First-principles data

1. half-Heusler ErNiSb (F-43m), -2.25% biaxial strain in the (001) plane, other dimensions held: GGA-PBEsol calculated E_gap 0.00 eV
2. rosiaite-type O6PbSb2: GGA-PBEsol (remark: doubtful: two programs disagree under PBEsol) birefringence (ne − no) -0.052